Computed values

* CrPo2 (Pnnm): r2SCAN+rVV10 volume 28.9 Å³/atom
* NaTlW2O8 (P2/c): r2SCAN shifted to the HSE06 gap refractive index n (λ → ∞) 2.16, ε∞ 4.65, refractive index at a wavelength of 589 nm 2.23, birefringence Δn at long wavelengths 0.101, birefringence value (Δn) at λ = 589 nm 0.115, Abbe number 21
* TiAl5 (Cmmm): r2SCAN volume 15.8 Å³/atom
* ZnInF5 (C2/c): r2SCAN shifted to the HSE06 gap real part of the refractive index for E ∥ c at 589 nm 1.48, refractive index along the b axis at 589 nm 1.49, refractive index n at 589 nm for polarisation normal to (100) 1.50
* Sc4In5 (I4/mmm): r2SCAN computed band-gap energy 0.00 eV
* Ni3Zn2Al (P-3m1): r2SCAN L* 78, color coordinate a* -2, CIELAB yellow-blue coordinate b* 12, C* (CIELAB color) 13
* AgCuCr2O4 (P-6m2): r2SCAN+U chromium electric field gradient (Vzz) 1.51 ×10²¹ V/m², quadrupole asymmetry parameter for chromium 0.15, abs(CQ) for Cr 5.46 MHz, maximum chromium nuclear quadrupole resonance (NQR) frequency 2.74 MHz
* Li2HgSiO4 (I-42m): r2SCAN hole effective mass in the ab plane 1.1 m₀, m*h,∥c 5.7 m₀
* CuIn5Te8 (P-42m): r2SCAN+rVV10 shifted to the HSE06 gap refractive index n (λ → ∞) 3.08, ε∞ 9.49, refractive index at a wavelength of 589 nm 3.78, birefringence Δn at long wavelengths 0.086, birefringence value (Δn) at λ = 589 nm 0.294, direct-transition absorption onset at α = 1 × 10⁴ cm⁻¹ 1.15 eV
* C14H14Fe2O8Se (P-1): r2SCAN+rVV10 occupation n_2p per O atom 4.4, band center ε_2p − E_VBM of occupied O states -5.89 eV, occupation n_4p per Se atom 4.1, band center ε_4p − E_VBM of occupied Se states -2.33 eV
* Sr3Ca5Mn3Fe5O24 (P1): r2SCAN+U formation enthalpy -2.33 eV/atom
* CsRb2TiF7 (P4/mbm): r2SCAN m*h,∥c 0.80 m₀